Simulation summary

[HSE06 on r2SCAN geometries] InGaZnO4 in the amorphous phase, In atom (bonded to 6 O; 3.22 Å from the defect) at interstitial H (charge -1; as a hydroxyl; nearest metals Ga at 2.4 Å, Ga at 2.4 Å, Zn at 2.6 Å, Zn at 3.1 Å and Zn at 3.1 Å) (remark: such values missed their lab check, which had only other elements; a learned potential made the glass; metals trap two of the electrons, and in HSE06 such forms are almost never as stable as charge +1; includes a lasting rearrangement of the glass; the sign means little, as η is near 1): quadrupole coupling C_Q of ¹¹⁵In = 169 MHz